Computed values

crystal  case  theory  remark  result
CH3-functionalized a-SiO2 with 4.1 Si-CH3 sites per nm²  C atom (in C7H6O; bonded to H and 2 C; one of 5 alike) of reacted benzaldehyde (turned into C8H9O (with CH3 from the slab, on Si)), at a coverage of 0.69/nm²  HSE06 ΔSCF on r²SCAN+rVV10 geometries  its lab check passed, but had no case like this; one small patch, and a learned potential made the glass; other products may be lower  C 1s core-electron binding energy (CEBE) from the adsorbate-free substrate's vacuum level on a scale anchored to one measured line 289.17 eV
bare Ru(0001)  C atom (in C2H6Si; bonded to 3 H and Si, and to Ru of the surface) of the adsorbed product of the step SiMe3* → SiMe2* + Me* (earlier: SiMe3(NMe2) dissociates at its bond to NMe2), coverage 0.99 per nm²  r²SCAN ΔSCF on r²SCAN+rVV10 geometries  its lab check passed, but had no case like this; the product may have lower forms  C 1s core-electron binding energy (CEBE) from EF on a scale anchored to one measured line 283.68 eV
hydroxyl-covered monoclinic HfO2(-111) with OH densities of 2.3 nm⁻² (terminal) and 2.3 nm⁻² (bridging)  C atom (in C13H17Hf; bonded to 3 C and Hf; one of 2 alike) of the adsorbed product of the step O-H* + Hf(MeCp)2Me(OMe) → O-Hf(MeCp)2Me* + MeOH, at a coverage of 0.76/nm²  r²SCAN ΔSCF on r²SCAN+rVV10 geometries  its lab check passed, but had no case like this; the product may have lower forms  C 1s core-electron binding energy (CEBE) from the adsorbate-free substrate's vacuum level on a scale anchored to one measured line 289.61 eV
bare Mo(110) surface  C atom (in CO; bonded to O, and to 3 Mo of the surface) of reacted tricarbonyl(2,3-dimethylbutadiene)ruthenium (split into C8H10O2Ru (on Mo) and CO (on Mo)), at a coverage of 0.89/nm²  RPBE ΔSCF on r²SCAN+rVV10 geometries  its lab check passed, but had no case like this; other products may be lower  C 1s core-electron binding energy (CEBE) from EF on a scale anchored to one measured line 284.82 eV
clean (0001) face of Al2O3 in the alpha phase  C atom (bonded to H, O and 2 C) of intact adsorbed AlMe2(OiPr), at a coverage of 0.73/nm²  HSE06 ΔSCF on r²SCAN+rVV10 geometries  its lab check passed, but had no case like this; at best metastable, as a reacted form is lower  C 1s core-electron binding energy (CEBE) from the adsorbate-free substrate's vacuum level on a scale anchored to one measured line 292.09 eV
β-Si3N4 (0001) facet functionalized with NH2 at 6.0/nm² and NH at 6.0/nm²  C atom (in C5H13O2Si; bonded to 2 H and 2 C) of the adsorbed product of the step N-H* + Si(nPr)(OMe)3 → N-Si(nPr)(OMe)2* + MeOH, at a coverage of 0.67/nm²  r²SCAN ΔSCF on r²SCAN+rVV10 geometries  its lab check passed, but had no case like this; the product may have lower forms  C 1s core-electron binding energy (CEBE) from the adsorbate-free substrate's vacuum level on a scale anchored to one measured line 289.24 eV
Si(100)-(2×1), with one Cl on each dimer atom  C atom (in CF2; bonded to 2 F, and to 2 Si of the surface) of reacted CF2 (inserted into a surface Si-Si bond), coverage 0.85 per nm²  PBEsol ΔSCF on r²SCAN+rVV10 geometries  other products may be lower  C 1s core-electron binding energy (CEBE) from the adsorbate-free substrate's vacuum level on a scale anchored to one measured line 292.87 eV